Computed values

Calculations on a neutral La vacancy (next to 3 Bi and 3 Te) in La6Bi3SbTe2 (C2/m) (36-atom cell, from the pure elements) with PBEsol (remark: doubtful: it relaxed to a cell whose proportions differ from the given one's by over 8%) yield an E_f of 3.0 eV.
Calculations on a neutral missing sodium atom in Be4NaAs3 (R-3m) (32-atom cell, from the pure elements) with PBEsol yield an E_f of 1.6 eV.
With HSE06, we obtain for a neutral missing antimony atom in GaCa4Sb (P4/mmm) (24-atom cell, from the pure elements) (remark: doubtful: it includes the strain energy of another functional's geometry) an E_f of 3.9 eV.
With r2SCAN, we obtain for a neutral N vacancy (site 2 of 3) in AlB3N3As (Pm) (32-atom cell, from the pure elements) an E_f of 3.6 eV.
Calculations on a neutral missing gallium atom (site 3 of 3) in Ga4Zn3AuY2 (P-4m2) (30-atom cell, from the pure elements) with r2SCAN yield an E_f of 1.1 eV.
With HSE06, we obtain for a neutral astatine-on-bromine antisite in GeBrAt (P3m1) (27-atom cell, from the pure elements) (remark: doubtful: it includes the strain energy of another functional's geometry) an E_f of 0.2 eV.
Calculations on a neutral W-on-Mn antisite in WCrMn4 (F-43m) (24-atom cell, from the pure elements) with TM (remark: doubtful: it includes the strain energy of another functional's geometry) yield an E_f of 1.2 eV.
With optB88-vdW, we obtain for a neutral Ni vacancy in CaIrNi (C2/m) (36-atom cell, from the pure elements) (remark: doubtful: it includes the strain energy of another functional's geometry) an E_f of 1.6 eV.